Simulation summary

formula, symmetry, method, V/N [Å³ per atom]
BaNi3O6, P-31m, r2SCAN+U, 12.8